Calculated properties

Task: estimate the r2SCAN meta-GGA result for Rh_Li in ferroelectric lithium tantalate (remark: the spin is unsure).
Answer: unpaired electrons (charge +5) 3, unpaired electrons (charge +4) 2, unpaired electrons (charge +3) 1, unpaired electrons (charge +2) 0.0, unpaired electrons (charge 0) 2 and unpaired electrons (charge -2) 0.0